DFT results

1. Ta4InC2As [P-6m2, #187], substitutional P impurity at the As site (P_As), 1 in every 4 substituted: PET-OMAD-S (machine-learned potential) substitutional energy -0.8 eV